| compound | symmetry | system | method | remark | result |
|---|---|---|---|---|---|
| LaSnO | P4/nmm | - | BEEF-vdW | doubtful | electronic DOS in a window of about ±0.4 eV centered on the Fermi energy 0.332 states/eV per atom |
| FeBe<sub>3</sub> | P4/mmm | +1.6% uniaxial strain along [110], other dimensions held | rev-vdW-DF2 | not the ground state | electronic DOS in a window of about ±0.4 eV centered on the Fermi energy 0.546 states/eV per atom; max. atomic spin moment m<sub>s</sub> 1.038 μ_B; strain-induced change in total energy 2.262 meV per atom; uniaxial stress (tension positive) 5.096 GPa |
| Al<sub>3</sub>GaN<sub>2</sub>As<sub>2</sub> | Amm2 | - | HISS | - | electronic DOS in a window of about ±0.4 eV centered on the Fermi energy 0.079 states/eV per atom |
| RuPd<sub>2</sub>NiGe<sub>2</sub> | P-4m2 | - | vdW-DF3-opt1 | - | electronic DOS in a window of about ±0.4 eV centered on the Fermi energy 0.822 states/eV per atom |
| Ti<sub>2</sub>Ni<sub>2</sub>Pd | C2/m | - | GGA-PBEsol | - | electronic DOS in a window of about ±0.4 eV centered on the Fermi energy 0.892 states/eV per atom; shear modulus (VRH average) 41.05 GPa; Young's modulus (Voigt–Reuss–Hill average) 114.3 GPa; frequency of the highest optical mode at Γ in the computed cell 297.4 cm⁻¹; excess enthalpy over a mechanical mixture of C2/m Ti<sub>2</sub>Ni<sub>3</sub> and C2/m Ti<sub>2</sub>Pd<sub>3</sub> 24.11 meV per atom; isotropic Poisson ratio (VRH) 0.392 |
| rocksalt indium mononitride | Fm-3m | - | GGA-PBEsol | - | electronic DOS in a window of about ±0.4 eV centered on the Fermi energy 0.144 states/eV per atom |
| MgZnTe<sub>2</sub> | P-31m | - | r2SCAN meta-GGA | - | electronic DOS in a window of about ±0.4 eV centered on the Fermi energy 0.202 states/eV per atom |
| Sc<sub>4</sub>TiNbIn<sub>6</sub> | I4/mmm | - | r2SCAN meta-GGA | doubtful: two programs disagree under PBEsol | electronic DOS in a window of about ±0.4 eV centered on the Fermi energy 0.535 states/eV per atom |
| MnCu | P4/mmm | - | GGA-PBEsol | - | electronic DOS in a window of about ±0.4 eV centered on the Fermi energy 0.728 states/eV per atom; max. atomic spin moment m<sub>s</sub> 2.908 μ_B |
| Ca<sub>10</sub>CuAg | I4/mmm | - | r2SCAN meta-GGA | - | electronic DOS in a window of about ±0.4 eV centered on the Fermi energy 0.974 states/eV per atom; frequency of the highest optical mode at Γ in the computed cell 180.8 cm⁻¹; excess enthalpy over a mechanical mixture of P4/mmm Ca<sub>5</sub>Ag and P4/mmm Ca<sub>5</sub>Cu 2.149 meV per atom |
| Au4Pb4Bi3Sb | P-43m | - | HSE06 hybrid DFT | doubtful | electronic DOS in a window of about ±0.4 eV centered on the Fermi energy 0.280 states/eV per atom |
| Ba<sub>2</sub>GeTe<sub>5</sub> | Cm | - | GGA-PBEsol | - | electronic DOS in a window of about ±0.4 eV centered on the Fermi energy 0.165 states/eV per atom |